DFT results

Calculations on a rutile TiO₂/SiO₂ (110) superlattice (2 and 2 cation planes in turn, stress-free, space group Pma2, the ideal rutile cell's axes a ≤ b, single domain at 0 K and fixed strain) with LDA (remark: the same calculation in r2SCAN+rVV10 missed its lab check; functionals disagree on whether it's polar; the cell is polar, so this may be a frozen ferroelectric's response; its symmetry isn't settled; undoped rutile TiO2 comes out much too soft) yield a smallest eigenvalue of the static dielectric tensor of 23.1, a middle eigenvalue of the static dielectric tensor of 36.5 and an ε_static (largest eigenvalue) of 1100.

With r2SCAN+rVV10 with PBEsol's Born charges and ε∞, we obtain for CaTiO₃ perovskite ((001) film clamped to the lattice of SrMoO3, space group Pmn21, pseudocubic axes a ≤ b, single domain at 0 K and fixed strain) (remark: this method missed its lab check; the cell is polar, so this may be a frozen ferroelectric's response; r2SCAN+rVV10 overestimates undoped CaTiO3's permittivity) a smallest eigenvalue of the static dielectric tensor of 29.0, a middle eigenvalue of the static dielectric tensor of 39.9 and an ε_static (largest eigenvalue) of 44.6.

Calculations on perovskite-type SrTiO₃ with 1 Zn on the Ti sublattice and 1 vacancy on the O sublattice per 8 formula units (lowest arrangement found, stress-free, space group Pm, pseudocubic axes a ≤ b ≤ c, single domain at 0 K and fixed strain) with LDA (remark: the same calculation in r2SCAN+rVV10 missed its lab check; functionals disagree over twofold along one direction; the cell is polar, so this may be a frozen ferroelectric's response; omits the quantum motion that keeps real SrTiO3 non-polar) yield a smallest eigenvalue of the static dielectric tensor of 133, a middle eigenvalue of the static dielectric tensor of 146 and an ε_static (largest eigenvalue) of 179.

With PBEsol, we obtain for Mg-alloyed CaTiO₃ perovskite with 1 Mg on the Ca sublattice per 8 formula units (stress-free, space group Pm, pseudocubic axes a ≤ b ≤ c, single domain at 0 K and fixed strain) (remark: the same calculation in r2SCAN+rVV10 missed its lab check; the cell is polar, so this may be a frozen ferroelectric's response; r2SCAN+rVV10 overestimates undoped CaTiO3's permittivity) a smallest eigenvalue of the static dielectric tensor of 69.5, a middle eigenvalue of the static dielectric tensor of 207 and an ε_static (largest eigenvalue) of 236.

Calculations on (Y, H) co-doped rutile TiO₂ (2 Ti-site Y and 2 interstitial H in 8 f.u.) (lowest arrangement found, stress-free, space group Ima2, the ideal rutile cell's axes a ≤ b, single domain at 0 K and fixed strain) with LDA (remark: the same calculation in r2SCAN+rVV10 missed its lab check; undoped rutile TiO2 comes out much too soft) yield a smallest eigenvalue of the static dielectric tensor of 23.6, a middle eigenvalue of the static dielectric tensor of 53.2 and an ε_static (largest eigenvalue) of 54.3.

With r2SCAN+rVV10 with PBEsol's Born charges and ε∞, we obtain for SrHfO₃ perovskite ((001) film at +2% biaxial strain, space group Pnma, pseudocubic axes a ≤ b, single domain at 0 K and fixed strain) (remark: not checked against measurements) a smallest eigenvalue of the static dielectric tensor of 25.7, a middle eigenvalue of the static dielectric tensor of 31.1 and an ε_static (largest eigenvalue) of 45.8.

With r2SCAN+rVV10 with PBEsol's Born charges and ε∞, we obtain for rutile TiO2 with 4 Ga for Ti and 2 O vacancies in 8 formula units (lowest arrangement found, stress-free, space group P1, the ideal rutile cell's axes a ≤ b, single domain at 0 K and fixed strain) (remark: this method missed its lab check; the rutile cell is probably only metastable; undoped rutile TiO2 comes out much too soft) a smallest eigenvalue of the static dielectric tensor of 21.2, a middle eigenvalue of the static dielectric tensor of 25.2 and an ε_static (largest eigenvalue) of 36.3.

Calculations on rutile TiO2 with 1 Sc for Ti and 1 P for Ti in 8 formula units (lowest arrangement found, stress-free, space group Cm, the ideal rutile cell's axes a ≤ b, single domain at 0 K and fixed strain) with LDA (remark: the same calculation in r2SCAN+rVV10 missed its lab check; the cell is polar, so this may be a frozen ferroelectric's response; undoped rutile TiO2 comes out much too soft) yield a smallest eigenvalue of the static dielectric tensor of 70.6, a middle eigenvalue of the static dielectric tensor of 96.3 and an ε_static (largest eigenvalue) of 99.7.